DFT results

Task: estimate the DFT (r2SCAN) result for Y4Zr2CN5 [C2/m].
Answer: formation enthalpy -1.7 eV atom⁻¹

Task: estimate the PET-MAD-S 1.6+D3(BJ) (machine-learned potential) result for LuGaTe3 [Cmc21].
Answer: formation enthalpy -1.0 eV atom⁻¹

Q: What does DFT (LDA) give for CaNiAg4 [P-6m2] (remark: doubtful: it includes the strain energy of another functional's geometry)?
A: The formation enthalpy is -0.1 eV atom⁻¹.

Q: What does DFT (r2SCAN) give for Rb2Sn2PSb [P3m1]?
A: The formation enthalpy is -0.4 eV atom⁻¹.

Q: What does optB88-vdW give for Ba4H4At3Cl [I4mm]?
A: The formation enthalpy is -1.5 eV atom⁻¹.

Q: What does DFT-PBEsol give for RhIn2 [P4/mmm]?
A: The formation enthalpy is -0.3 eV atom⁻¹.

Q: What does DFT (r2SCAN) give for Mg2YAg [F-43m]?
A: The formation enthalpy is -0.2 eV atom⁻¹.

Experiment gives TiRh (phase not stated) a formation enthalpy of -143 kJ/mol, or -0.741 eV/atom (calorimetry at 1400 K, high-temperature mixing calorimetry).
Q: What does MACE-MPA-0 (machine-learned potential) give for TiRh [Cmcm]?
A: The formation enthalpy is -0.8 eV atom⁻¹.

Task: estimate the DFT (r2SCAN) result for Pt3Pd3Ge2Si [Amm2].
Answer: formation enthalpy -0.5 eV atom⁻¹

Q: What does MS0 give for HfSi2C3 [P3m1]?
A: The formation enthalpy is 0.0 eV atom⁻¹.

Task: estimate the OFR2 result for Ag2In2Te3Se [C2].
Answer: formation enthalpy -0.3 eV atom⁻¹

Q: What does DFT (LDA) give for Fe4TiSi3 [P4/mmm]?
A: The formation enthalpy is -0.8 eV atom⁻¹.

Q: What does optB88-vdW give for Hf2TiGeC4 [P3m1]?
A: The formation enthalpy is -0.2 eV atom⁻¹.

Task: estimate the DFT (r2SCAN) result for SrGa4Se7 [C2/c].
Answer: formation enthalpy -1.0 eV atom⁻¹

Task: estimate the DFT (LDA) result for Mg2Zn3Se3TeS [Cm] (remark: doubtful: it includes the strain energy of another functional's geometry).
Answer: formation enthalpy -0.8 eV atom⁻¹

Task: estimate the DFT-PBEsol result for TaW3Ru2 [Cmmm].
Answer: formation enthalpy 0.1 eV atom⁻¹